compound & case & functional & remark & thermodynamically stable charge state with E_F at the 4H-SiC valence band maximum [e] & lowest-formation-energy charge state at the 4H-SiC conduction band minimum [e] \\
\hline
vacancy on an O site near the interface of SiO2 with polar-face 4H-SiC (structure model 3) & d = 1.1 Å into a-SiO2 from interface 1, 4H-SiC(0001) Si face / a-SiO2, 2 Si nearest neighbors & TASK & one site in one model; shallow levels aren't counted & 2 & 0.00 \\